Q: What does DFT-PBE give for Sc(Ti) (site 2 of 2) in monoclinic Ti₂IrPtSi₄ [Pm] (12.5% Sc)?
A: The DOS near EF (about ±0.4 eV) is 0.490 states/eV per atom.